According to PBEsol on r²SCAN geometries, vacancy-mediated La diffusion in rhodium silicide [Pnma] (substitutional on the Si site, paired with a Si vacancy, b < a < c setting) (remark: the same calculation in r2SCAN missed its lab check; may not be converged with the cell's size) has an activation energy of diffusion at a fixed vacancy concentration of 0.24 eV. At the r²SCAN + Boltzmann transport level, Lu2Ni2In [Cmmm] (a < b setting) (remark: this method missed its lab check) shows a ρph along the a axis at 673 K of 24.4 uOhm cm, a b-axis phonon-limited resistivity at 673 K of 79.4 uOhm cm, a ρc(673 K), phonon-limited of 29.4 uOhm cm and an orientationally averaged phonon-limited resistivity at 673 K of 34.3 uOhm cm. At the PBEsol + non-self-consistent spin-orbit coupling on rescaled r²SCAN geometries level, a freestanding 0.44 nm thick membrane with (10-10) surface orientation, made of ditantalum nitride [P-3m1] (5-layer slab, Ta-terminated on both sides, outermost Ta–Ta interlayer spacing 0.89 Å before relaxation, transport along [1-210] at 300 K) (remark: not checked against measurements) shows a width-normalized ballistic conductance of 7.27 G₀/nm, a ballistic conductance per unit area of 1.27 ×10¹⁵ S/m², a ballistic conductance per unit area relative to bulk of 1.94 and a conductivity relative to bulk at the same constant relaxation time of 1.12. At the r²SCAN molecular dynamics level, the Al primary knock-on atom (PKA) in alumina (corundum, CN = 6 (O), 190 atoms, 0 K, one run with E_PKA = 39.1 eV, direction [0.22 -0.47 0.25 1], 41° off a PKA-to-ligand vector, impact parameter b = 0.7 Å to Al 2.6 Å ahead) shows a number of displaced atoms remaining (interstitial, off-site or antisite) of 2, a number of same-species replacements of 0.00 and a final displacement of the primary knock-on atom of 0.2 Å. According to ωB97M-V//ωB97X-D3(BJ), the gas-phase oxidative addition Rh(hfac)(CO) + CH4 → RhH(hfac)(CH3)(CO) (hfac: hexafluoroacetylacetonate) (remark: this method missed its lab check on transition metals' reaction enthalpies; a species has a lower, rearranged form) has a heat of reaction ΔH at 298 K of -32.2 kJ mol⁻¹, a molar Gibbs energy change on reaction at 100 °C and a pressure of 1 bar of 18.3 kJ mol⁻¹, a molar Gibbs energy change on reaction at 200 °C and a pressure of 1 bar of 32.0 kJ mol⁻¹, a molar Gibbs energy change on reaction at 300 °C and a pressure of 1 bar of 45.5 kJ mol⁻¹ and a molar Gibbs energy change on reaction at 400 °C and a pressure of 1 bar of 58.7 kJ mol⁻¹. According to r²SCAN, vacancy-mediated Pd diffusion in molybdenum disilicide [I4/mmm] (Si sublattice, paired with V_Si, rich limits at the elemental references or the onset of spontaneous vacancy formation, other compounds not considered) (remark: this method missed its lab check; may not be converged with the cell's size; an upper bound; diffusion in real samples may be far faster) has an Ea for diffusion, equilibrium cv, Mo-rich of 2.60 eV and an Ea for diffusion, equilibrium cv, Si-rich of 3.30 eV. At the HSE06 level, a substitutional La impurity at the Zr site neighboring an O monovacancy in zirconium silicate [I41/amd] (charge 0, spin 1/2, about Cs symmetry, nucleus: O with 1 Si at 1.61 Å and 2 Zr at 2.15 to 2.31 Å, 1.61 Å from the atom with the most spin, mean of 2 alike) (remark: this charge is never the stable one) shows a p-orbital spin population in the atom's PAW sphere of 0.045 electrons. At the HSE06 level, a substitutional C impurity at the O site neighboring a substitutional S impurity at the O site in monoclinic hafnium oxide [P21/c] (charge -1, spin 1/2, on the O site with 4 Hf at a mean 2.20 Å and the O site with 3 Hf at a mean 2.08 Å, about C1 symmetry, nucleus: S with 4 Hf at 2.37 to 3.02 Å, 1 C at 2.39 Å and 1 O at 2.70 Å, part of the defect, 2.39 Å from the atom with the most spin) (remark: this charge is never the stable one; the isotropic part lacks core polarization) shows a ³³S principal hyperfine coupling constant of smallest magnitude of 36.3 MHz, a ³³S A-tensor eigenvalue with the middle absolute value of 36.8 MHz and a largest-magnitude principal value of the ³³S hyperfine tensor of 95.7 MHz.